formula; case; method; remark; result
unsupported (010) nanosheet comprising 6 cationic layers of orthorhombic Pca21-HfO2; polar axis c, 2×1 cell, bare, doped with 2 La for Hf and 1 O vacancy per 53 Å² cell, dopants in the outermost cation layer at the face with the higher vacuum level before doping; one-shot HSE06 on r2SCAN+rVV10 orbitals and geometries; "not checked against measurements; includes a lasting rearrangement of the host"; La dissolution energy from hexagonal-phase La2O3, with monoclinic HfO2 as by-product -0.681 eV per La
unsupported (100) nanosheet comprising 6 cationic layers of orthorhombic Pca21-Hf0.5Zr0.5O2; polar axis c, Hf and Zr in alternate planes, 1×2 cell, bare, doped with 1 La for Hf and 1 F for O per 51 Å² cell, dopants in the outermost cation layer at the face with the lower vacuum level before doping; r2SCAN on r2SCAN+rVV10 geometries; "not checked against measurements; the doped film is only metastable"; "solution energy of La taking up hexagonal La2O3 and HF and giving off monoclinic HfO2 and H2O -2.475 eV per La; dopant-induced change in the vacuum energy difference across the slab (surface with higher E_vac before doping minus the opposite surface) 0.88 eV"
a free-standing (101) film of 6 cation layers cut from anatase (I41/amd) TiO2; 2×1 cell, bare, doped with 1 La for Ti and 1 F for O per 39 Å² cell, dopants in the middle layers; r2SCAN on r2SCAN+rVV10 geometries; not checked against measurements; "solution energy (taking up hexagonal La2O3 and HF and giving off rutile TiO2 and H2O) 0.888 eV per La; absolute value of the change in the vacuum potential jump on dopant incorporation 0.06 eV"